DFT results

When AgMgPO₄ in I4̄ is calculated with HSE, the calculated band gap is 4.15 eV.
We ran r²SCAN on Sc2PdGe2 in P4/mbm and found that its L* is 73, its a* is 1, its yellowness (b*) is -2 and its CIE 1976 a,b chroma is 3.
When CuNiPdO₄ in Imma is calculated with r2SCAN+U, the main component Vzz of the EFG tensor at Cu is -20.8 ×10²¹ V/m², the (Vxx − Vyy)/Vzz at the Cu site is 0.07, the magnitude of e²qQ/h at the Cu site is 110 MHz, the highest ν_NQR(Cu) is 55.3 MHz, the main component Vzz of the EFG tensor at Ni is 1.90 ×10²¹ V/m² and the (Vxx − Vyy)/Vzz at the Ni site is 0.12.
We ran r²SCAN on ScNb₅Ru₆ in P2/m and found that its ⟨q_Bader⟩(Sc) is 1.52 e, its ⟨q_Bader⟩(Nb) is 1.12 e and its ⟨q_Bader⟩(Ru) is -1.19 e.
We ran r²SCAN on Sm₃ReO₇ in Amm2 and found that its total mag. moment w/o 4f contribution is 0.00 μB per formula unit.
When Ca2GaRhO5 in Cmc21 is calculated with r²SCAN, the ΔE(VB1–VB2) is 0.00 eV.
We ran r²SCAN on Sc₂MgCoC in P4/mmm and found that its second-order elastic constant C11 is 224 GPa, its second-order elastic constant C12 is 19.5 GPa, its second-order elastic constant C13 is 47.4 GPa, its second-order elastic constant C33 is 279 GPa, its second-order elastic constant C44 is 74.6 GPa and its second-order elastic constant C66 is 36.0 GPa.
When CoFeCrO₄ in Imma is calculated with HSE, the calculated minimum direct energy gap is 2.88 eV.